Calculations on the etch step *NH + HBr(g) → Br (held as an anion, near the surface but with no covalent bond to it) + *NH-H (HBr splitting its H-Br bond) on NH₂/H-terminated GaN(101̄0) (one NH₂ per surface Ga, one H per surface N) (lateral cell size: 0.99 nm²) with RPBE//r2SCAN+rVV10 (remark: not checked against measurements; a barrierless path may exist; a higher saddle may lie on the way; a lower path may exist; the saddle covers only a later part of the step; the saddle may be that of another motion) yield a transition-state energy relative to the separated reactants of 1.26 eV and a largest energy rise from any state to a later one on the reaction profile (overall barrier) of 2.19 eV.